| Formula | Symmetry | Method | Result |
|---|---|---|---|
| tetragonal Mg2RhPt9 | P4/mmm | r²SCAN | NN Mg–Pt separation 2.76 angstrom; shortest Pt–Pt distance 2.77 angstrom; NN Rh–Pt separation 2.77 angstrom |
| trigonal Fr3Cm(PO4)2 | P-3m1 | r²SCAN | NN P–O separation 1.53 angstrom; dNN(Cm–O) 2.35 angstrom; NN Fr–O separation 3.04 angstrom |
| AgZnGa | I4mm | r²SCAN | NN Zn–Ga separation 2.68 angstrom; NN Ag–Ga separation 2.69 angstrom |
| rhombohedral Li2Ni3SbO8 | R-3 | r2SCAN+U | NN Ni–O separation 1.90 angstrom; NN Li–O separation 1.94 angstrom; NN Sb–O separation 1.99 angstrom |
| orthorhombic Pd5AgAu2 | Pbam | r²SCAN | NN Pd–Au separation 2.79 angstrom; shortest Pd–Pd distance 2.80 angstrom; NN Ag–Au separation 2.81 angstrom |
| monoclinic TlCeAlSe4 | P21/m | r2SCAN+rVV10 | NN Al–Se separation 2.34 angstrom; NN Ce–Se separation 2.87 angstrom; NN Tl–Se separation 3.17 angstrom |
| monoclinic C13H16O4S2 | P21 | r2SCAN+rVV10 | NN C–H separation 1.08 angstrom; shortest C–C distance 1.33 angstrom; NN O–S separation 1.45 angstrom |
| tetragonal CuCr2PaO8 | I-4m2 | r2SCAN+U | NN Cr–O separation 1.66 angstrom; NN Pa–O separation 2.12 angstrom; NN Cu–O separation 2.23 angstrom |